| Compound | Case | Method | Wiberg bond order between the central Mo and the leaving N | Intrinsic atomic orbital partial charge on the central molybdenum atom [e] | IAO atomic charge on the departing N atom [e] |
|---|---|---|---|---|---|
| first transition state for breaking the Mo-N bond of the cluster MoO2(OH)-NHMoO2OH (modelling the oxidised surface of molybdenum nitride) with HF in water | 3 further explicit waters, etchant at 1 mol/L, a path on which the metal first binds the new group; at this point: Mo-F forms and H transfer | ωB97M-V/SMD//B3LYP-D4 | 0.54 | 1.83 | -0.95 |